Computed values

NbRh2Al3 in P4/mmm, No. 123, Sn dopant on an Al site (Sn_Al) (8-fold site), 1 of 12 replaced; HSE06; substitution energy: 2.3 eV